DFT-PBE gives the Mg2ZnO3(0 1 0) surface [No. 71] (4.3 Å film) a valence band maximum below the vacuum level of 5.1 eV.